Calculated properties

Q: What does HSE06 ΔSCF on r2SCAN+rVV10 geometries give for a C atom (in C2H7O2Si; bonded to 3 H and O) of the adsorbed product of the step O-SiMe(OMe)2* + H2O → O-SiMe(OH)(OMe)* + MeOH (earlier: SiMe(OMe)3 binds at O-H and loses OMe as MeOH) on non-crystalline SiO2 carrying 4.1 OH per nm² of surface (adsorbed at an areal density of 0.69/nm²) (remark: its lab check passed, but had no case like this; one small patch, and a learned potential made the glass; the surface is metastable, as it has a lower form; the product may have lower forms)?
A: The C 1s core ionization energy (relative to the vacuum level of the surface with no adsorbate, calibrated using one experimental peak) is 292.30 eV.

Q: What does r2SCAN ΔSCF on r2SCAN+rVV10 geometries give for a C atom (in C4H12NSi; bonded to 2 H, N and C; one of 2 alike) of the adsorbed product of the step O-H* + SiH2(NEt2)2 → O-SiH2(NEt2)* + HNEt2 on surface-hydroxylated m-HfO2(-111) (2.3 OH_t and 2.3 OH_br per nm²) (adsorbed at an areal density of 0.76/nm²) (remark: its lab check passed, but had no case like this; the product may have lower forms)?
A: The C 1s core ionization energy (relative to the vacuum level of the surface with no adsorbate, calibrated using one experimental peak) is 290.42 eV.

Q: What does PBEsol ΔSCF on r2SCAN+rVV10 geometries give for a C atom (in C2H6Ga; bonded to 3 H and Ga; one of 2 alike) of reacted GaMe3 (split into C2H6BrGa (with Br from the slab, with no bond to the surface) and CH3 (on Si)) on Br-terminated Si(100)-(2×1) (one Br per dimer atom) (adsorbed at an areal density of 0.85/nm²) (remark: its lab check passed, but had no case like this; other products may be lower)?
A: The C 1s core ionization energy (relative to the vacuum level of the surface with no adsorbate, calibrated using one experimental peak) is 289.10 eV.

Q: What does PBEsol ΔSCF on r2SCAN+rVV10 geometries give for a C atom (bonded to O and 2 C) of intact adsorbed hexafluoroacetylacetone (enol) on bare Al(111) surface (adsorbed at an areal density of 0.91/nm²) (remark: its lab check passed, but had no case like this)?
A: The EB(C 1s) (EF = 0, calibrated to one experimental line) is 286.08 eV.

Q: What does r2SCAN ΔSCF on r2SCAN+rVV10 geometries give for a C atom (bonded to H and 2 C; C-C 1.38 to 1.42 Å) of intact adsorbed HfCp(NMe2)3 on pristine β-Si3N4(0001) (adsorbed at an areal density of 0.67/nm²) (remark: its lab check passed, but had no case like this; the surface is metastable, as it has a lower form; partly dissociated, with a bond stretched by over 18%; at best metastable, as a reacted form is lower; less sure, as electrons probably drifted into a level that the hole pulls down)?
A: The C 1s core ionization energy (relative to the vacuum level of the surface with no adsorbate, calibrated using one experimental peak) is 290.41 eV.

Task: estimate the r2SCAN ΔSCF on r2SCAN+rVV10 geometries result for a C atom (bonded to H and 2 C, and to 2 Mo of the surface; one of 3 alike) of intact adsorbed MgCp2 on bare Mo(110) surface (adsorbed at an areal density of 0.89/nm²) (remark: its lab check passed, but had no case like this; partly dissociated, with a bond stretched by over 18%).
Answer: EB(C 1s) (EF = 0, calibrated to one experimental line) 284.11 eV

Q: What does r2SCAN ΔSCF on r2SCAN+rVV10 geometries give for a C atom (in C4H10O2P; bonded to 3 H and C) of reacted BuPO3H2 (split into C4H10O2P (on W) and OH (on W)) on bare W(110) surface (adsorbed at an areal density of 0.67/nm²) (remark: its lab check passed, but had no case like this; other products may be lower)?
A: The EB(C 1s) (EF = 0, calibrated to one experimental line) is 284.61 eV.

Task: estimate the HSE06 ΔSCF on r2SCAN+rVV10 geometries result for a C atom (in C9H24N3Zr; bonded to 3 H and C; one of 3 alike) of the adsorbed product of the step O-H* + Zr(NEtMe)4 → O-Zr(NEtMe)3* + HNEtMe on (001)-oriented monoclinic ZrO2 after surface hydroxylation (7.5 × 10¹⁴ OH/cm² in bridging sites) (adsorbed at an areal density of 0.93/nm²) (remark: its lab check passed, but had no case like this; the product may have lower forms).
Answer: C 1s core ionization energy (relative to the vacuum level of the surface with no adsorbate, calibrated using one experimental peak) 289.66 eV

Q: What does r2SCAN ΔSCF on r2SCAN+rVV10 geometries give for a C atom (bonded to 3 H and Ga; one of 3 alike) of intact adsorbed GaMe3 on hydroxylated (001) face of anatase-phase TiO2 bearing 4.7 terminal OH groups per square nanometer (adsorbed at an areal density of 0.78/nm²) (remark: its lab check passed, but had no case like this; the real surface's full reconstruction is left out)?
A: The C 1s core ionization energy (relative to the vacuum level of the surface with no adsorbate, calibrated using one experimental peak) is 288.52 eV.